DFT results

When cubic TiPtSn(110) with a hexagonal Ti(0001) overlayer is calculated with r2SCAN+rVV10 with HSE06 band edges (remark: this method failed a lab check: a barrier's change between two metals on one substrate), the n-type barrier height is 0.70 eV and the p-type barrier height is 0.51 eV.
When the Ta<sub>2</sub>Ni/c-BN(001) contact is calculated with r2SCAN with HSE06 band edges (remark: this method failed its lab check), the n-type barrier height is 2.99 eV and the p-type barrier height is 2.79 eV.
Experimentally, PdCoO2 on Ga2O3 (β) has a Schottky barrier for electrons of 1.8 eV (single crystal, (-201) face, approximate, polar interface). When PdCoO2 on β-Ga2O3(100) is calculated with r2SCAN with HSE06 band edges (remark: this method failed its lab check), the n-type barrier height is 3.10 eV and the p-type barrier height is 1.09 eV.
We ran r2SCAN with hybrid band edges on amorphous ErPrO3 on AlGaAs2 (remark: a learned potential made the glass; this method failed its lab check; 4f levels left out) and found that its conduction band offset (ErPrO<sub>3</sub> relative to AlGaAs<sub>2</sub>) is 1.055 eV and its valence band offset (AlGaAs<sub>2</sub> relative to ErPrO<sub>3</sub>) is 2.40 eV.
We ran r2SCAN+rVV10 with HSE06 band edges on I41md TaAs(101) on Ia-3d Y3Al5O12(110) (remark: this method failed a lab check: a barrier's change between two metals on one substrate) and found that its n-type barrier height is 2.23 eV and its p-type barrier height is 4.02 eV.
When NbB2 on Si(111) is calculated with r2SCAN with HSE06 band edges (remark: this method failed its lab check), the n-type barrier height is 0.62 eV and the p-type barrier height is 0.50 eV.
We ran HSE on substitutional Pt on the Co site at the CoSi<sub>2</sub>(001)/Si<sub>0.5</sub>Ge<sub>0.5</sub>(001) interface (1.62 x 10^14 cm^-2) (remark: an idealized interface; the same calculation in r2SCAN failed its lab check) and found that its barrier height for electrons (Φ<sub>B</sub>,n) is 0.44 eV and its valence-band Schottky barrier is 0.49 eV.
We ran r2SCAN with hybrid band edges on a film of a-Si<sub>0.7</sub>Sc<sub>0.3</sub>O<sub>1.85</sub> on GaN (remark: a learned potential made the glass; this method failed a lab check: barrier for electrons) and found that its conduction band offset (Si<sub>0.7</sub>Sc<sub>0.3</sub>O<sub>1.85</sub> relative to GaN) is 3.338 eV.
When amorphous Hf0.6Si0.4O2 on Si is calculated with r2SCAN with hybrid band edges (remark: a learned potential made the glass; this method failed its lab check), the conduction band offset (Hf<sub>0.6</sub>Si<sub>0.4</sub>O<sub>2</sub> relative to Si) is 1.778 eV and the valence band offset (Si relative to Hf<sub>0.6</sub>Si<sub>0.4</sub>O<sub>2</sub>) is 4.477 eV.
In the lab, Pt on SiO2 (amorphous) shows a Schottky barrier for electrons of 4.18 eV (film, 298 K, photoemission). We ran r2SCAN+rVV10 with HSE06 band edges on the SiO<sub>2</sub>(0001) (quartz type)/Pt(001) interface and found that its n-type barrier height is 3.32 eV.
We ran r2SCAN with hybrid band edges on amorphous Lu0.9Al0.1O1.5 on monolayer MoS2 (remark: a learned potential made the glass; this method failed its lab check) and found that its conduction band offset (Lu<sub>0.9</sub>Al<sub>0.1</sub>O<sub>1.5</sub> relative to MoS<sub>2</sub>) is 3.189 eV and its valence band offset (MoS<sub>2</sub> relative to Lu<sub>0.9</sub>Al<sub>0.1</sub>O<sub>1.5</sub>) is 0.446 eV.
When a film of a-Sc<sub>0.8</sub>Ti<sub>0.2</sub>O<sub>1.6</sub> on InP is calculated with r2SCAN with hybrid band edges (remark: a learned potential made the glass; this method failed its lab check), the conduction band offset (Sc<sub>0.8</sub>Ti<sub>0.2</sub>O<sub>1.6</sub> relative to InP) is 2.219 eV and the valence band offset (InP relative to Sc<sub>0.8</sub>Ti<sub>0.2</sub>O<sub>1.6</sub>) is 1.988 eV.
As measured, Ir on GaAs has a Schottky barrier for electrons of 0.91 eV (300 K, n-type; average where reported values spread). When the Ir/GaAs(001) contact is calculated with r2SCAN with HSE06 band edges (remark: this method failed a lab check: a barrier's change between two contacts on one III–V crystal; this method failed a lab check: a barrier's change between two nitrides or other such compounds on Si or Ge), the n-type barrier height is 0.74 eV and the p-type barrier height is 0.48 eV.
When the matlockite-type BiOCl(001)/Cu<sub>3</sub>Au(111) interface is calculated with r2SCAN+rVV10 with HSE06 band edges, the n-type barrier height is 0.02 eV.
We ran r2SCAN+rVV10 with HSE06 band edges on tetragonal MgF<sub>2</sub>(110) with a monoclinic Ni<sub>5</sub>Ge<sub>3</sub>(100) overlayer (remark: this method failed a lab check: a barrier's change between two metals on one substrate) and found that its n-type barrier height is 2.74 eV and its p-type barrier height is 6.89 eV.
We ran r2SCAN+rVV10 with HSE06 band edges on Au(001) on Nb2O5(111) (B-type pentoxide structure) and found that its n-type barrier height is 0.81 eV.